orthorhombic GeSiO4 (#65) by PBEsol+U => m_e* 0.33 m_e
tetragonal La2YAlO6 (#123) by r2SCAN => m_e* 0.71 m_e
Li8SiGeO8 (Amm2) by PBE+D3 => m_e* 0.64 m_e
trigonal Cu2InGaO4 (#164), at a pressure of 3 GPa by PBEsol => m_e* 0.48 m_e
orthorhombic Hf3ZrO8 (#21) by r2SCAN => m_e* 0.65 m_e
orthorhombic Ba2TiPbO6 (#38) by r2SCAN => m_e* 0.50 m_e
monoclinic GaAl2N3 (#6), +0.5% strain applied along the [010] axis by PBE => m_e* 0.26 m_e
monoclinic InGaO3 (#8) by PBE => m_e* 0.16 m_e
tetragonal Zn4HfSiO8 (#82) by PBEsol => m_e* 0.33 m_e
monoclinic In5PAs4 (#8) by r2SCAN (remark: doubtful: the gap is so narrow that the bands may be inverted) => m_e* 0.02 m_e
monoclinic SiS2 (#5) by PBE+D3 => m_e* 0.64 m_e
trigonal In2Ag4Cl5Br (#156), +1% isotropic strain within the (10-10) plane by PBE => m_e* 0.41 m_e